First-principles data

- MnZr$_{27}$Te$_{26}$ [P$\bar{6}$m2, hexagonal], ISPIN = 1: r2SCAN formation enthalpy -0.93 eV atom⁻¹
- cesium dichloroiodate [R$\bar{3}$m, rhombohedral]: the study of doping limits (r2SCAN+rVV10, against HSE06's band edges) n-type dopability limit below the conduction-band minimum (CBM) 1.155 eV
- HfIrCu [Imma], (100) surface: r2SCAN γ$_{surf}$ 2.24 J m-2
- ZrPdSn [F$\bar{4}$3m, cubic], (210)-oriented surface: r2SCAN γ$_{surf}$ 1.85 J m-2
- TaTe$_{5}$ [Cmcm, orthorhombic], (041)-oriented surface: r2SCAN+D4 γ$_{surf}$ 0.16 J m-2
- tetragonal spinel MnV$_{2}$O$_{4}$ [I4$_{1}$/amd, tetragonal], (110)-oriented surface: r2SCAN ionisation energy 3.56 eV
- Fe$_{3}$Ga$_{4}$Si [P$\bar{1}$, triclinic]: r2SCAN highest magnetic moment on any atom 2.41 μ_B, μ_0M_s 0.00 T, magnitude of the spin polarisation P at the Fermi energy 0.00 %, ferromagnetic stabilization energy relative to the lowest competing magnetic order -35 meV per magnetic atom
- BeGeAsP [Cc, monoclinic], (100)-oriented surface: r2SCAN+rVV10 (remark: may be polar) γ$_{surf}$ 1.36 J m-2
- Cu$_{7}$In$_{8}$SnTe$_{16}$ [I$\bar{4}$, tetragonal], (102)-oriented surface: r2SCAN γ$_{surf}$ 0.28 J m-2
- Zr$_{3}$C$_{2}$H [P$\bar{3}$m1, trigonal], ISPIN = 1: r2SCAN formation enthalpy -0.84 eV atom⁻¹
- beta-copper tetraborate: r2SCAN+U density 4.07 g cm⁻³, energy relative to competing phases 22 meV atom⁻¹
- NaSr$_{15}$Cu$_{8}$O$_{24}$ [C2, monoclinic]: r2SCAN+U formation enthalpy -2.30 eV atom⁻¹
- LiCa$_{2}$FeN$_{2}$ [P4$_{2}$/mnm, tetragonal], (103)-oriented surface: r2SCAN (remark: perhaps lowered by a distortion) γ$_{surf}$ 1.18 J m-2
- Ti$_{4}$Zn$_{2}$O [C2/m, monoclinic]: r2SCAN formation enthalpy -0.96 eV atom⁻¹
- HgIn$_{2}$GeN$_{4}$ [I$\bar{4}$2m, tetragonal], (110)-oriented surface: r2SCAN γ$_{surf}$ 1.45 J m-2
- Nb$_{10}$C$_{7}$ [C2/m, monoclinic], N interstitial defect: r2SCAN binding energy for single-N insertion 2.46 eV, change in cell volume induced by one extra nitrogen atom 0.2 Å3, change in total magnetization of the cell upon insertion of one N atom 0.00 μ_B